[r²SCAN] Mg₂In₃TiS₈ (magnesium indium titanium sulfide) (No. 166): bulk modulus = 75 GPa
[r²SCAN] Sc2MgPt (P4/mmm): bulk modulus = 76 GPa